Crystal  Symmetry  Case  Method  on-site force constant along the stiffest axis (all other atoms fixed) [eV/Å²]  Second-largest eigenvalue of the single-atom Hessian (all other atoms frozen) [eV/Å²]  Lowest eigenvalue of the single-atom Hessian (all other atoms frozen) [eV/Å²]
4H-SiC  P63mc  Ga on Si's site next to S on C's site, 4H polytype, charge +1, Cs symmetry, atom: the defect's S, with 3 Si and 1 Ga as neighbours  DFT-r2SCAN  21.5  21.3  19.4